formula; symmetry; method; result
Cs2Au2Cd; Immm; DFT (r2SCAN); "width of the hyperbolic range of photon energy 0.54 eV; chroma C* 5; lightness L* 71; redness a* -3; yellowness b* 4; least plasma energy over polarisations 1.86 eV"
Sc₅Si₃N; P6₃/mcm; DFT (r2SCAN); "width of the hyperbolic range of photon energy 0.00 eV; chroma C* 3; lightness L* 74; redness a* 3; yellowness b* 2; share of sunlight that a flat surface absorbs 50 %"
Sm₂RhAg; Fm-3m; DFT (r2SCAN); "width of the hyperbolic range of photon energy 0.00 eV; chroma C* 5; lightness L* 74; redness a* -5; yellowness b* 3; least plasma energy over polarisations 5.29 eV"
TiRu₇O₁₆; Immm; DFT (r2SCAN); "width of the hyperbolic range of photon energy 0.00 eV; chroma C* 12; lightness L* 62; redness a* 10; yellowness b* 7; least plasma energy over polarisations 1.86 eV"